Calculated properties

According to LDA on r2SCAN+rVV10 geometries, a shorted capacitor of wurtzite GaN (0001) between CoAl(110) electrodes (8 cation planes thick, CsCl-type CoAl strained to fit the film, abrupt single-domain model) (remark: not checked against measurements; sensitive to spin) has an out-of-plane electric field in the film (negative when opposite to the polarization) of 4.1 MV/cm. According to PBEsol on r2SCAN+rVV10 geometries, the short-circuited W(110)/Pca2_1-Hf0.5Zr0.5O2(001)/W(110) heterostructure (8 cation planes thick, ordered alloy, bcc W strained to fit the film, abrupt single-domain model, polarization counted from cubic fluorite, with 1/2 O added and 1/2 H added for each outermost cation at its top interface, polarized toward the top interface) (remark: not checked against measurements) has an out-of-plane electric field in the film (negative when opposite to the polarization) of 0.5 MV/cm. At the PBEsol on r2SCAN+rVV10 geometries level, a short-circuited metal-ferroelectric-metal capacitor of P4mm BaTiO3(001) with SrO-terminated SrVO3(001) as the metal (film: 17 cation layers, termination: TiO2, electrodes: SrVO3 (cubic perovskite) strained to the film, model: abrupt single-domain) (remark: not checked against measurements; sensitive to spin; carriers spilled into the film in r2SCAN+rVV10, so barriers and fields reflect a pinned band edge, not the interface) shows an out-of-plane electric field in the film (negative when opposite to the polarization) of -1.7 MV/cm. According to RPBE on r2SCAN+rVV10 geometries, a capacitor stack at 0 V (film: wurtzite AlN (0001), both electrodes: Ru (0001)) (6 cation planes thick, hcp Ru strained to fit the film, abrupt single-domain model) (remark: not checked against measurements; the film is so thin that its interfaces distort its middle; sensitive to the k-mesh) has an out-of-plane electric field in the film (negative when opposite to the polarization) of 1.4 MV/cm.